Computed values

formula, system, method, remark, final-state contribution to the O 1s core-level shift relative to the substrate peak [eV]
"ZnO(0001) (wurtzite, hydroxylated, 5.6 bridging OH/nm²)", "surface O atom (bonded to H and 2 Zn; accepting an H bond from O; 0.2 Å above the adsorbate-free surface's top heavy atom) beside intact adsorbed SiHCl3, adsorption density 0.92 nm⁻²", r²SCAN ΔSCF on r²SCAN+rVV10 geometries, "its lab check passed, but had no case like this; the slab has an unscreened polarization field; at best metastable, as a reacted form is lower; a bond of the surface opens", 1.08